DFT results

r2SCAN gives the (100) surface of Cd3Hg2S4Se (I-4m2) (4.2 Å film) an ionization energy of 5.7 eV.
PBEsol gives CsGeSbBr6 (11-20) (P312) (7.2 Å slab) an ionization energy of 6.2 eV.
LDA gives a two-dimensional crystal of alpha-MgCl2 (layer number N = 1) an ionization energy of 8.9 eV.
HISS+SOC gives PbSn2Te3 (010) (Immm) (12.7 Å slab) an ionization energy of 4.4 eV.
vdW-DF-C09 gives a film with its surfaces parallel to the (010) planes of MgCdZnTe3 (thickness: approx. 9 Å, indexing: ordered cell, substitution: Se for outermost Te) an ionization energy of 5.6 eV.
HSE06 gives CaMgP (100) (I4/mmm) (8.2 Å slab) an ionization energy of 3.3 eV.
r2SCAN predicts that Na2SrCoO4 (100) (I-4) (5.7 Å slab) has an ionization energy of 5.0 eV.
r2SCAN gives CsLiSeO4 (110) (F-43m) (8.6 Å slab) an ionization energy of 6.9 eV.
r2SCAN gives NiGeO3 (11-20) (R-3) (7.4 Å slab) an ionization energy of 6.8 eV.
r2SCAN predicts that the (11-20) surface of CsCaSbBr6 (P312) (7.3 Å film) has an ionization energy of 6.9 eV.
PBEsol gives KAgSe (100) (P4/nmm) (17.8 Å slab) an ionization energy of 3.5 eV.
PBEsol gives K2BaCd2Te4 (010) (C2/m) (6.9 Å slab) an ionization energy of 3.3 eV.
HSE06+D3 predicts that a sheet of ZrSSe (P2/m) (2 layers) has an ionization energy of 6.5 eV.
HSE06 gives BaWN3 (010) (C2/m) (7.7 Å slab) an ionization energy of 3.3 eV.
HSE06 gives Tl2ReCl2Br4 (110) (C2/m) (17.2 Å slab) (remark: not the ground state) an ionization energy of 6.7 eV.
HSE06 predicts that PbSn4S5 (100) (I4) (13.7 Å slab) has an ionization energy of 4.5 eV.